Computed values

1. CoFe, (110) thin film, thickness ≈ 10 Å, Mo substituted for the outermost Fe: PBEsol mean distance to the nearest neighbour 2.407 Å, height between the outermost atoms 8.362 Å, distance from a replaced site to the nearest atom of the rest of the film 2.441 Å
2. cinnabar-type CdTe(10-10), thickness t = 9.3 Å: PBE mean distance to the nearest neighbour 2.812 Å, distance between the film's outermost nuclei 8.688 Å, shortest distance between two atoms 2.754 Å
3. ordered Zr0.5Ti0.5N(11-20) [R-3m, no. 166], thickness t = 4.7 Å: r2SCAN mean distance to the nearest neighbour 2.116 Å, distance between the film's outermost nuclei 3.029 Å, shortest distance between two atoms 2.038 Å
4. TiGeSi(001) [C2/c, no. 15], thickness t = 6.5 Å: PBEsol mean distance to the nearest neighbour 2.574 Å, distance between the film's outermost nuclei 4.671 Å, shortest distance between two atoms 2.491 Å